Computed values

| formula | space group | system | functional | remark | incompressibility [GPa] | measured |
|---|---|---|---|---|---|---|
| ZrTaSi₂ | Pmn2₁ | - | PET-MAD-S 1.6 (machine-learned potential) | - | 166 | - |
| Cd₃ZnS₂Te₂ | Pm | - | Stillinger-Weber (force field) | - | 55 | - |
| TaNbW₂Ge₂Si₆ | Pc | superlattice with 2/2 periodicity | PET-MAD-S 1.6 (machine-learned potential) | - | 168 | - |
| Mg₂TeSe | P4/mmm | superlattice with 1/1 periodicity | SevenNet-l3i5 (machine-learned potential) | - | 54 | - |
| Pb₂HfTiN₄ | Cm | superlattice with 1/1 periodicity | PBEsol | - | 82 | - |
| gallium antimonide-I | - | - | r2SCAN | - | 52 | bulk modulus 57.4 GPa (single crystal, 302 K, from single-crystal elastic constants) |
| TiCrN₂ | P4/mmm | superlattice with 1/1 periodicity | MACE-MPA-0 (machine-learned potential) | - | 210 | - |
| 1T-hafnium disulfide | P3̄m1 | - | PET-OMAD-S+D3(BJ) (machine-learned potential) | - | 49 | bulk modulus 31.9 GPa |
| Cu₆GaSn | P6̄m2 | superlattice with 1/1 periodicity | SevenNet-0 (machine-learned potential) | - | 117 | - |
| Ni2MnFe | P-6m2 | 1 + 1 superlattice | MEAM (force field) | - | 170 | - |
| TaNbAsP | Cm | superlattice with 1/1 periodicity | SevenNet-0 (machine-learned potential) | - | 174 | - |
| Pb₂Sn₂S₂TeSe | Pm | superlattice with 1/1 periodicity | PET-OMat-S (machine-learned potential) | - | 32 | - |
| In2AlGaSSe3 | P3m1 | 1 + 1 superlattice | PET-OMat-S+D3(BJ) (machine-learned potential) | - | 32 | - |
| TiRuRhCo | Pmmm | - | SevenNet-0 (machine-learned potential) | - | 212 | - |
| Th₂Sn₃Bi₃ | R3̄m | superlattice with 1/1 periodicity | PET-OMat-S (machine-learned potential) | - | 61 | - |
| MgZnCd₂Te₄ | Pmm2 | superlattice with 1/1 periodicity | PET-OMat-S (machine-learned potential) | - | 36 | - |
| Cs2SnBr3Cl3 | R3m | 1 + 1 superlattice | PET-MAD-S 1.6 (machine-learned potential) | - | 11 | - |
| In2NaLiO2 | P4/mmm | 1 + 1 superlattice | MACE-MPA-0 (machine-learned potential) | - | 69 | - |
| CoAgCu₂ | I4/mmm | - | SevenNet-0 (machine-learned potential) | not the ground state; doubtful: it relaxed to a cell whose proportions differ from the given one's by over 8% | 127 | - |
| Th₂SiGeTe₂ | P4/mmm | superlattice with 1/1 periodicity | SevenNet-0 (machine-learned potential) | - | 73 | - |
| HfZrSn₂O₈ | P2₁ | superlattice with 2/2 periodicity | SevenNet-0 (machine-learned potential) | - | 179 | - |
| CdAlGaS₄ | I4̄ | superlattice with 1/1 periodicity | SevenNet-0 (machine-learned potential) | - | 35 | - |
| TaNbSi₂C₄ | P3m1 | superlattice with 1/1 periodicity | PET-OMAD-S (machine-learned potential) | - | 198 | - |
| CdHgZn₂Se₂Te₂ | Pc | superlattice with 2/2 periodicity | PET-OMat-S (machine-learned potential) | - | 42 | - |